Calculated properties

Calculations on alpha-NbPt3 with DFT (r2SCAN) yield an energy of formation of -0.72 eV per atom.